Relaxed structures from a DFT study of B on Ge's site at the 90° Shockley partial in Ge (Fd-3m)

They can include metastable forms and reference structures, such as a clean host or a free molecule. Learned potentials proposed many of the starting structures, and made any amorphous part.

The defect in the dipole's cell (BGe575, charge -1), relaxed in r2SCAN:
576
Lattice="19.6666 -19.7399 -0.006 21.9507 19.7399 -0.0039 0 0 16.0607" pbc="T T T"
Ge 17.187 -13.556 0.05
Ge 24.108 -13.548 0.037
Ge 19.499 -12.731 0.037
Ge 26.373 -12.674 0.024
Ge 12.457 -10.281 0.036
Ge 14.797 -9.446 0
Ge 32.077 6.046 0.048
Ge 27.414 9.455 -0.002
Ge 22.745 10.281 -0.006
Ge 29.753 10.291 0.034
Ge 15.83 12.7 0.031
Ge 22.709 12.744 0.04
Ge 18.097 13.569 0.042
Ge 25.021 13.567 0.05
Ge 21.938 -16.85 0.102
Ge 17.288 -16.017 0.095
Ge 7.799 -6.944 0.058
Ge 10.132 -6.038 0.051
Ge 10.12 -3.514 0.073
Ge 33.112 -3.019 0.083
Ge 5.272 -2.867 0.117
Ge 36.932 2.879 0.11
Ge 9.039 3.034 0.115
Ge 32.086 3.523 0.067
Ge 4.54 3.737 0.101
Ge 34.408 6.954 0.052
Ge 17.991 16.023 0.098
Ge 24.915 16.03 0.096
Ge 20.263 16.866 0.105
Ge 39.617 -0.411 0.195
Ge 2.582 0.427 0.204
Ge 4.937 -0.405 0.27
Ge 37.259 0.418 0.262
Ge 32.708 -0.638 0.549
Ge 9.485 0.655 0.549
Ge 30.332 -0.667 1.482
Ge 11.862 0.672 1.491
Ge 25.784 0.375 1.727
Ge 27.573 -3.733 1.786
Ge 29.891 -3.051 1.845
Ge 16.452 -0.412 1.762
Ge 23.415 -0.414 1.815
Ge 18.815 0.412 1.823
Ge 29.762 -10.192 1.914
Ge 32.078 -7.082 1.92
Ge 18.345 -6.983 1.95
Ge 25.239 -6.975 1.925
Ge 20.677 -6.158 1.935
Ge 27.541 -6.17 1.898
Ge 20.816 -3.697 1.882
Ge 13.735 -3.625 1.899
Ge 16.141 -2.862 1.89
Ge 23.164 -2.867 1.851
Ge 26.086 2.836 1.872
Ge 19.102 2.865 1.886
Ge 12.306 3.055 1.861
Ge 28.482 3.625 1.888
Ge 21.437 3.705 1.896
Ge 14.621 3.757 1.875
Ge 14.677 6.197 1.916
Ge 21.544 6.167 1.94
Ge 16.979 6.998 1.94
Ge 10.114 7.128 1.925
Ge 12.427 10.245 1.935
Ge 22.958 -12.724 2.039
Ge 15.976 -10.268 2.011
Ge 22.923 -10.268 1.991
Ge 11.289 -9.421 2.045
Ge 18.306 -9.449 1.994
Ge 25.212 -9.42 1.974
Ge 11.306 -6.91 2.046
Ge 34.348 -6.24 2.035
Ge 13.666 -6.111 1.96
Ge 28.546 6.113 1.955
Ge 7.849 6.267 2.043
Ge 30.904 6.917 2.042
Ge 23.875 6.992 1.952
Ge 16.997 9.444 1.982
Ge 30.92 9.429 2.042
Ge 23.907 9.458 1.997
Ge 19.289 10.285 1.995
Ge 26.236 10.279 2.011
Ge 19.248 12.742 2.042
Ge 18.479 -16.846 2.111
Ge 20.77 -16.015 2.101
Ge 13.671 -13.585 2.069
Ge 20.665 -13.557 2.051
Ge 15.997 -12.742 2.052
Ge 6.586 -6.144 2.071
Ge 34.262 -3.808 2.083
Ge 6.505 -3.668 2.111
Ge 36.493 -2.887 2.104
Ge 8.825 -2.765 2.121
Ge 33.381 2.775 2.115
Ge 5.687 2.902 2.119
Ge 35.699 3.679 2.104
Ge 7.909 3.834 2.11
Ge 26.211 12.753 2.052
Ge 21.542 13.57 2.054
Ge 21.43 16.028 2.104
Ge 23.722 16.859 2.112
Ge 1.465 -0.416 2.205
Ge 40.732 0.429 2.197
Ge 36.152 -0.433 2.297
Ge 6.047 0.449 2.301
Ge 8.428 -0.321 2.486
Ge 33.772 0.331 2.483
Ge 12.931 -0.305 3.575
Ge 29.279 0.313 3.567
Ge 26.882 -0.428 3.736
Ge 15.332 0.426 3.745
Ge 26.552 -2.874 3.833
Ge 19.939 -0.42 3.834
Ge 22.294 0.419 3.829
Ge 28.628 -9.433 3.94
Ge 21.814 -6.981 3.95
Ge 28.626 -7.016 3.917
Ge 30.943 -6.321 3.922
Ge 24.126 -6.144 3.932
Ge 30.939 -3.92 3.883
Ge 17.303 -3.696 3.899
Ge 24.232 -3.686 3.889
Ge 19.671 -2.876 3.889
Ge 12.564 -2.756 3.899
Ge 29.649 2.763 3.892
Ge 15.671 2.873 3.874
Ge 22.572 2.874 3.897
Ge 17.991 3.695 3.898
Ge 24.938 3.684 3.892
Ge 11.254 3.946 3.891
Ge 18.092 6.155 3.943
Ge 25.034 6.155 3.948
Ge 11.255 6.35 3.923
Ge 13.574 7.041 3.927
Ge 13.573 9.459 3.944
Ge 26.371 -12.681 4.041
Ge 19.467 -10.271 4.008
Ge 26.339 -10.247 3.987
Ge 14.798 -9.445 4.014
Ge 21.778 -9.442 3.993
Ge 14.831 -6.96 3.971
Ge 17.187 -6.162 3.952
Ge 20.404 6.992 3.954
Ge 27.385 6.965 3.967
Ge 20.432 9.454 3.998
Ge 27.414 9.452 4.013
Ge 15.864 10.269 3.993
Ge 22.745 10.279 4.011
Ge 29.753 10.289 4.049
Ge 15.829 12.704 4.043
Ge 21.935 -16.853 4.117
Ge 17.287 -16.018 4.111
Ge 17.186 -13.556 4.066
Ge 24.105 -13.553 4.053
Ge 19.498 -12.733 4.053
Ge 12.458 -10.28 4.051
Ge 7.799 -6.945 4.073
Ge 10.132 -6.039 4.067
Ge 10.122 -3.515 4.089
Ge 33.158 -3.019 4.121
Ge 5.27 -2.867 4.133
Ge 36.931 2.878 4.126
Ge 9.038 3.036 4.129
Ge 32.087 3.524 4.084
Ge 4.538 3.733 4.116
Ge 32.077 6.047 4.063
Ge 34.409 6.954 4.067
Ge 22.708 12.743 4.056
Ge 18.097 13.57 4.056
Ge 25.02 13.567 4.065
Ge 17.984 16.023 4.108
Ge 24.912 16.03 4.112
Ge 20.257 16.864 4.117
Ge 39.619 -0.412 4.212
Ge 2.578 0.425 4.22
Ge 4.935 -0.406 4.285
Ge 37.264 0.417 4.281
Ge 32.717 -0.642 4.564
Ge 9.485 0.657 4.563
Ge 30.341 -0.66 5.505
Ge 11.862 0.678 5.505
Ge 16.456 -0.413 5.777
Ge 23.407 -0.409 5.836
Ge 18.819 0.41 5.838
Ge 25.769 0.409 5.775
Ge 29.771 -10.217 5.947
Ge 32.083 -7.087 5.942
Ge 27.532 -6.18 5.925
Ge 20.791 -3.698 5.912
Ge 27.584 -3.742 5.886
Ge 13.742 -3.625 5.913
Ge 29.897 -3.042 5.87
Ge 16.153 -2.863 5.905
Ge 23.125 -2.86 5.899
Ge 19.105 2.863 5.901
Ge 26.08 2.859 5.903
Ge 12.303 3.063 5.876
Ge 28.481 3.63 5.91
Ge 21.441 3.701 5.912
Ge 14.619 3.758 5.89
Ge 14.675 6.198 5.931
Ge 10.118 7.11 5.949
Ge 15.974 -10.269 6.027
Ge 22.92 -10.271 6.007
Ge 18.304 -9.451 6.011
Ge 25.21 -9.427 5.993
Ge 18.343 -6.985 5.966
Ge 25.231 -6.983 5.951
Ge 20.674 -6.16 5.954
Ge 13.668 -6.111 5.974
Ge 28.546 6.117 5.972
Ge 21.546 6.164 5.955
Ge 16.977 7 5.954
Ge 23.88 6.98 5.966
Ge 16.994 9.446 5.996
Ge 23.909 9.451 6.012
Ge 12.43 10.239 5.953
Ge 19.287 10.286 6.01
Ge 26.237 10.276 6.025
Ge 18.478 -16.847 6.127
Ge 20.769 -16.016 6.117
Ge 13.671 -13.586 6.085
Ge 20.663 -13.559 6.067
Ge 15.996 -12.743 6.067
Ge 22.956 -12.727 6.055
Ge 11.29 -9.421 6.06
Ge 11.307 -6.909 6.061
Ge 34.354 -6.245 6.054
Ge 6.585 -6.145 6.086
Ge 34.288 -3.814 6.119
Ge 6.504 -3.668 6.126
Ge 36.51 -2.886 6.128
Ge 8.825 -2.764 6.135
Ge 33.38 2.774 6.133
Ge 5.687 2.9 6.135
Ge 35.699 3.678 6.12
Ge 7.908 3.831 6.126
Ge 7.848 6.263 6.061
Ge 30.905 6.918 6.059
Ge 30.921 9.429 6.058
Ge 19.246 12.742 6.058
Ge 26.21 12.752 6.066
Ge 21.54 13.57 6.069
Ge 21.423 16.028 6.12
Ge 23.717 16.858 6.128
Ge 1.464 -0.417 6.222
Ge 40.731 0.427 6.216
Ge 36.153 -0.434 6.314
Ge 6.047 0.447 6.316
Ge 8.429 -0.32 6.5
Ge 33.772 0.331 6.503
Ge 12.931 -0.305 7.587
Ge 29.279 0.311 7.593
Ge 26.881 -0.428 7.764
Ge 15.332 0.427 7.758
Ge 28.625 -7.016 7.942
Ge 30.943 -6.323 7.938
Ge 30.94 -3.922 7.905
Ge 17.302 -3.696 7.924
Ge 24.232 -3.686 7.916
Ge 19.67 -2.876 7.926
Ge 26.552 -2.872 7.922
Ge 12.564 -2.757 7.91
Ge 19.939 -0.421 7.854
Ge 22.293 0.419 7.856
Ge 29.648 2.762 7.912
Ge 15.671 2.873 7.888
Ge 22.572 2.874 7.918
Ge 17.991 3.696 7.911
Ge 24.938 3.682 7.929
Ge 11.254 3.946 7.913
Ge 13.574 7.039 7.944
Ge 19.467 -10.272 8.024
Ge 26.338 -10.247 8.008
Ge 14.797 -9.446 8.03
Ge 21.778 -9.442 8.011
Ge 28.628 -9.434 7.959
Ge 14.831 -6.96 7.987
Ge 21.814 -6.982 7.969
Ge 17.187 -6.162 7.97
Ge 24.125 -6.145 7.959
Ge 18.091 6.156 7.956
Ge 25.034 6.155 7.974
Ge 11.255 6.35 7.951
Ge 20.403 6.992 7.967
Ge 27.385 6.966 7.986
Ge 13.573 9.457 7.964
Ge 20.432 9.454 8.011
Ge 27.414 9.453 8.029
Ge 15.864 10.267 8.011
Ge 22.745 10.279 8.023
Ge 21.936 -16.853 8.133
Ge 17.286 -16.02 8.127
Ge 17.185 -13.557 8.081
Ge 24.105 -13.554 8.07
Ge 19.497 -12.734 8.069
Ge 26.371 -12.681 8.058
Ge 12.458 -10.281 8.067
Ge 7.799 -6.945 8.087
Ge 10.132 -6.039 8.081
Ge 10.122 -3.514 8.102
Ge 33.158 -3.021 8.142
Ge 5.27 -2.867 8.147
Ge 36.93 2.876 8.143
Ge 9.038 3.035 8.146
Ge 32.087 3.521 8.103
Ge 4.538 3.733 8.132
Ge 32.077 6.046 8.08
Ge 34.409 6.953 8.083
Ge 29.753 10.29 8.064
Ge 15.83 12.701 8.063
Ge 22.708 12.743 8.069
Ge 18.096 13.569 8.074
Ge 25.02 13.567 8.08
Ge 17.984 16.022 8.137
Ge 24.913 16.029 8.126
Ge 20.256 16.864 8.14
Ge 39.614 -0.413 8.232
Ge 2.58 0.425 8.235
Ge 4.936 -0.406 8.3
Ge 37.256 0.415 8.303
Ge 32.709 -0.643 8.581
Ge 9.486 0.656 8.579
Ge 30.334 -0.669 9.531
Ge 11.863 0.673 9.52
Ge 16.452 -0.412 9.791
Ge 25.784 0.374 9.824
Ge 20.815 -3.697 9.941
Ge 13.735 -3.625 9.927
Ge 29.894 -3.054 9.893
Ge 16.141 -2.862 9.92
Ge 23.162 -2.865 9.947
Ge 23.414 -0.414 9.857
Ge 18.814 0.412 9.854
Ge 26.086 2.835 9.935
Ge 19.102 2.865 9.916
Ge 12.306 3.055 9.892
Ge 28.482 3.627 9.932
Ge 21.437 3.705 9.928
Ge 14.621 3.757 9.905
Ge 14.677 6.197 9.947
Ge 15.975 -10.269 10.043
Ge 22.922 -10.269 10.024
Ge 29.762 -10.193 9.981
Ge 18.306 -9.45 10.027
Ge 25.212 -9.421 10.012
Ge 32.08 -7.088 9.96
Ge 18.344 -6.984 9.982
Ge 25.238 -6.975 9.976
Ge 20.677 -6.159 9.974
Ge 27.541 -6.172 9.951
Ge 13.666 -6.111 9.989
Ge 27.574 -3.733 9.985
Ge 28.545 6.115 9.989
Ge 21.544 6.168 9.97
Ge 16.979 6.998 9.969
Ge 23.875 6.991 9.981
Ge 10.113 7.127 9.973
Ge 16.997 9.444 10.013
Ge 23.907 9.458 10.026
Ge 12.427 10.241 9.97
Ge 19.289 10.285 10.025
Ge 26.236 10.279 10.04
Ge 18.479 -16.846 10.142
Ge 20.77 -16.015 10.132
Ge 13.669 -13.588 10.101
Ge 20.665 -13.558 10.083
Ge 15.995 -12.744 10.083
Ge 22.957 -12.725 10.071
Ge 11.289 -9.421 10.075
Ge 11.306 -6.909 10.076
Ge 34.35 -6.247 10.071
Ge 6.586 -6.144 10.101
Ge 6.505 -3.668 10.14
Ge 8.825 -2.765 10.15
Ge 35.696 3.674 10.136
Ge 7.909 3.833 10.142
Ge 7.848 6.266 10.079
Ge 30.904 6.918 10.074
Ge 30.92 9.43 10.073
Ge 19.248 12.741 10.074
Ge 26.211 12.753 10.081
Ge 21.542 13.57 10.084
Ge 21.43 16.028 10.135
Ge 23.722 16.858 10.143
Ge 34.264 -3.817 10.151
Ge 36.492 -2.889 10.153
Ge 1.466 -0.416 10.237
Ge 40.734 0.429 10.23
Ge 33.377 2.766 10.153
Ge 5.688 2.901 10.151
Ge 36.139 -0.436 10.337
Ge 6.048 0.448 10.331
Ge 8.429 -0.321 10.515
Ge 33.749 0.318 10.535
Ge 12.93 -0.307 11.603
Ge 29.27 0.31 11.618
Ge 26.898 -0.504 11.808
Ge 15.33 0.427 11.774
Ge 30.93 -6.322 11.949
Ge 17.292 -3.696 11.933
Ge 19.655 -2.874 11.932
Ge 12.562 -2.757 11.927
Ge 19.936 -0.419 11.868
Ge 22.291 0.421 11.87
Ge 29.65 2.758 11.931
Ge 15.671 2.873 11.904
Ge 22.57 2.876 11.931
Ge 17.991 3.696 11.928
Ge 24.931 3.698 11.935
Ge 11.256 3.941 11.925
Ge 19.47 -10.27 12.04
Ge 26.342 -10.241 12.025
Ge 14.796 -9.446 12.045
Ge 21.781 -9.438 12.027
Ge 28.615 -9.391 11.994
Ge 14.829 -6.96 12.001
Ge 21.819 -6.98 11.984
Ge 28.599 -6.962 12.006
Ge 17.184 -6.162 11.984
Ge 24.127 -6.135 11.983
Ge 30.887 -3.922 11.96
Ge 24.306 -3.682 11.959
Ge 18.092 6.156 11.972
Ge 25.031 6.166 11.983
Ge 11.258 6.344 11.961
Ge 13.575 7.041 11.96
Ge 20.403 6.993 11.983
Ge 27.384 6.969 12
Ge 13.574 9.46 11.98
Ge 20.432 9.455 12.027
Ge 27.414 9.455 12.043
Ge 15.866 10.267 12.025
Ge 22.744 10.281 12.039
Ge 21.937 -16.851 12.148
Ge 17.288 -16.018 12.141
Ge 17.187 -13.556 12.097
Ge 24.107 -13.549 12.086
Ge 19.499 -12.731 12.084
Ge 26.372 -12.676 12.074
Ge 12.457 -10.28 12.082
Ge 7.799 -6.944 12.103
Ge 10.132 -6.038 12.096
Ge 10.12 -3.515 12.118
Ge 32.085 3.526 12.117
Ge 4.539 3.736 12.147
Ge 32.076 6.049 12.094
Ge 34.408 6.954 12.098
Ge 29.753 10.29 12.079
Ge 15.829 12.7 12.079
Ge 22.709 12.744 12.085
Ge 18.097 13.569 12.089
Ge 25.021 13.567 12.095
Ge 17.991 16.022 12.147
Ge 24.915 16.03 12.141
Ge 26.683 -2.978 12.15
Ge 33.119 -3.041 12.176
Ge 5.272 -2.867 12.162
Ge 39.619 -0.412 12.245
Ge 36.932 2.878 12.157
Ge 9.039 3.034 12.161
Ge 20.262 16.866 12.151
Ge 4.937 -0.406 12.315
Ge 2.581 0.426 12.25
Ge 37.262 0.417 12.313
Ge 32.67 -0.671 12.616
Ge 9.486 0.655 12.594
Ge 30.28 -0.754 13.538
Ge 11.863 0.672 13.536
Ge 16.452 -0.412 13.807
Ge 25.777 0.412 13.805
Ge 27.54 -5.877 13.949
Ge 20.79 -3.697 13.942
B 27.606 -3.747 13.914
Ge 13.735 -3.625 13.943
Ge 29.627 -3.132 13.883
Ge 16.141 -2.862 13.935
Ge 23.127 -2.871 13.93
Ge 23.414 -0.416 13.867
Ge 18.814 0.413 13.869
Ge 19.102 2.865 13.932
Ge 26.078 2.861 13.934
Ge 12.306 3.055 13.907
Ge 28.479 3.632 13.942
Ge 21.436 3.705 13.942
Ge 14.62 3.757 13.92
Ge 22.943 -10.243 14.038
Ge 29.768 -10.21 13.978
Ge 18.304 -9.45 14.041
Ge 25.236 -9.378 14.023
Ge 32.072 -7.08 13.974
Ge 18.342 -6.985 13.996
Ge 25.302 -6.921 13.98
Ge 20.672 -6.159 13.984
Ge 13.666 -6.111 14.005
Ge 28.545 6.117 14.003
Ge 14.677 6.197 13.962
Ge 21.544 6.168 13.986
Ge 16.979 6.999 13.985
Ge 23.875 6.991 13.997
Ge 10.117 7.115 13.98
Ge 16.997 9.444 14.028
Ge 23.907 9.458 14.042
Ge 12.427 10.246 13.984
Ge 19.289 10.285 14.04
Ge 20.775 -16.008 14.147
Ge 13.671 -13.586 14.115
Ge 20.673 -13.547 14.097
Ge 15.996 -12.743 14.098
Ge 22.967 -12.707 14.085
Ge 15.974 -10.269 14.057
Ge 11.289 -9.42 14.091
Ge 11.305 -6.909 14.092
Ge 34.348 -6.249 14.086
Ge 6.586 -6.144 14.116
Ge 35.699 3.678 14.149
Ge 7.849 6.263 14.091
Ge 30.904 6.92 14.089
Ge 30.92 9.431 14.088
Ge 26.237 10.279 14.056
Ge 19.248 12.741 14.089
Ge 26.211 12.753 14.097
Ge 21.542 13.57 14.099
Ge 21.43 16.028 14.15
Ge 18.483 -16.842 14.157
Ge 34.285 -3.818 14.153
Ge 6.505 -3.668 14.156
Ge 36.506 -2.885 14.158
Ge 8.825 -2.765 14.166
Ge 40.736 0.432 14.244
Ge 33.38 2.775 14.16
Ge 5.687 2.901 14.165
Ge 7.909 3.832 14.157
Ge 23.723 16.859 14.158
Ge 1.467 -0.416 14.252
Ge 36.141 -0.433 14.34
Ge 6.048 0.448 14.347
Ge 8.429 -0.321 14.531
Ge 33.754 0.33 14.526
Ge 12.93 -0.307 15.619
Ge 29.269 0.298 15.6
Ge 26.683 -2.983 15.661
Ge 26.896 -0.501 15.753
Ge 15.33 0.427 15.79
Ge 28.599 -6.955 15.91
Ge 30.88 -3.906 15.877
Ge 24.308 -3.684 15.905
Ge 19.655 -2.874 15.944
Ge 12.562 -2.757 15.943
Ge 19.936 -0.42 15.882
Ge 22.291 0.421 15.877
Ge 29.652 2.75 15.935
Ge 15.671 2.873 15.919
Ge 22.569 2.876 15.945
Ge 17.99 3.696 15.943
Ge 24.931 3.698 15.947
Ge 11.256 3.941 15.94
Ge 26.343 -10.239 16.031
Ge 21.781 -9.438 16.038
Ge 28.617 -9.386 15.966
Ge 14.829 -6.96 16.017
Ge 21.819 -6.98 15.994
Ge 30.93 -6.306 15.97
Ge 17.184 -6.162 15.999
Ge 24.127 -6.136 15.969
Ge 17.292 -3.696 15.95
Ge 18.092 6.156 15.987
Ge 25.031 6.166 16
Ge 11.258 6.344 15.974
Ge 13.575 7.041 15.974
Ge 20.403 6.993 15.999
Ge 27.384 6.969 16.015
Ge 13.574 9.459 15.992
Ge 20.432 9.454 16.043
Ge 15.866 10.266 16.041
Ge 19.47 -10.27 16.052
